Simulation summary

At the TASK level, near-interfacial O_i defect in an a-La2O3/a-SiO2 stack (interface 1, 2.7 Å into a-La2O3, bonds to 2 La + 1 O (q = 0) and to 3 La + 1 Si (q = -2)) (remark: one site in one model; a metastable level in HSE06; includes a wider rearrangement of the stack; the defect moves or rebonds away from this site; not converged with the cell's size; the same calculation in HSE06 missed its lab check) shows an E(-1/-2) − EV, with EV of amorphous La2O3 of 0.40 eV.
At the TASK level, an O vacancy near the interface of amorphous La2O3 on amorphous HfO2 (3.2 Å into the amorphous HfO2 from interface 1, at a site bonded to 4 Hf) (remark: one site in one model; a metastable level in HSE06; the glass itself may hold the carrier; the defect moves or rebonds away from this site; not converged with the cell's size; a lower structure may be missing; the same calculation in HSE06 missed its lab check) shows an E(+2/+1) − EV, with EV of amorphous La2O3 of 3.95 eV.